| compound | system | functional | remark | mean bond length ⟨r⟩ of the stretching bonds [Å] | axial component of the bond's Cartesian interatomic force constant [eV/Å²] | portion of the band attributable to the stated motion [%] |
|---|---|---|---|---|---|---|
| bare α-quartz SiO2(0001), closed by siloxane bridges | band of the N-C stretch of CH3 bonded to N (mixed with the C-C stretch of CH3 bonded to C; rock of CH3 bonded to C; 4 modes per cell) at the reacting site after the step Hf(NEtMe)4 → Hf(NEtMe)3* + NEtMe*, slab model with a cell area of 1.4 nm² | r2SCAN+rVV10 | the product may have lower forms | 1.464 | 18.8 | 25 |